{"compound": "Al5As3Sb2 (010)", "space_group": "Cm, No. 8", "system": "6.2 Å film", "method": "HSE06 hybrid DFT", "electron affinity [eV]": 4.8}
{"compound": "Cu3Ni3Ti2 (10-10)", "space_group": "R32, No. 155", "system": "9.8 Å film", "method": "DFT-LDA", "calculated band gap [eV]": 0.0}
{"compound": "β-strontium orthosilicate", "space_group": "P21/c, No. 14", "system": "Ru on the Sr site (RuSr) (17-fold site), 1 in 8", "method": "DFT (PBEsol)", "net spin moment of the cell [μB]": 4, "largest spin moment on one atom [μB]": 2.677}
{"compound": "CdSn4Se5", "space_group": "I4", "system": "neutral Cd-on-Se antisite (next to 2 Cd and 4 Sn), 30-atom cell, from the pure elements", "method": "vdW-DF3-opt2", "remark": "doubtful: it includes the strain energy of another functional's geometry", "formation energy [eV]": 1.9}
{"compound": "Co4RhTi", "space_group": "F-43m, No. 216", "method": "PBEsol+DMFT", "largest lasting moment of a d shell in the paramagnet [μB]": 0.620, "largest instantaneous moment of a d shell [μB]": 1.605}
{"compound": "Ga7As5Sb2", "space_group": "R3m, No. 160", "method": "r2SCAN meta-GGA", "lattice constant a [Å]": 4.105, "lattice constant c [Å]": 70.41}
{"compound": "Pd3ZrSc2", "space_group": "P4/mmm, No. 123", "system": "neutral Zr vacancy (VZr), 24-atom cell", "method": "HISS", "density of states within about 0.4 eV of the Fermi level [states/eV per atom]": 0.565}
{"compound": "NiNbSi", "space_group": "Pnma, No. 62", "method": "vdW-DF-cx", "density of states within about 0.4 eV of the Fermi level [states/eV per atom]": 0.622}